Simulation summary

PET-MAD, harmonic (on a structure that the potential relaxed and DFT didn't) predicts that NaTl4 (C2/m) (element: Na) has a frequency of the softest zone-centre optic mode with a machine-learning interatomic potential (negative when imaginary) of 24 cm-1, a highest Γ-point phonon frequency without LO-TO splitting (machine-learning potential) of 131 cm-1, a lowest vibrational wavenumber among modes that double the unit cell (machine-learned force field, negative when imaginary) of -6 cm-1, an imaginary soft-mode frequency from an ML potential (most negative value, 0 if none) of -6 cm-1 and a maximum phonon frequency (machine-learning potential) of 158 cm-1.